Calculated properties

ordered Sr<sub>1.25</sub>Ca<sub>0.75</sub>Si in Pm, (100) facet by r2SCAN meta-GGA -> surface energy 0.63 J/m²
Bi<sub>6</sub>VO<sub>12</sub> in R-3, (10-11) facet by r2SCAN meta-GGA -> surface energy 0.13 J/m²
Ca32Ti7MoN32 in P1, (1-10) surface by r2SCAN meta-GGA -> surface energy 0.91 J/m²
ScP<sub>3</sub>O<sub>9</sub> in P-1, (10-2) facet by r2SCAN meta-GGA -> surface energy 0.71 J/m²
L12 MgAg<sub>3</sub>, (100) facet by r2SCAN meta-GGA -> surface energy 1.00 J/m²
ordered CsSe<sub>0.5</sub>S<sub>0.5</sub> in P2<sub>1</sub>/c, (102) facet by r2SCAN meta-GGA -> surface energy 0.16 J/m²
BaSc<sub>2</sub>O<sub>2</sub> in I4/mmm, (001) facet by r2SCAN+rVV10 -> surface energy 0.76 J/m²
CuGa3As2Se2 in P-4m2, (001) surface by r2SCAN+rVV10 -> surface energy 0.48 J/m²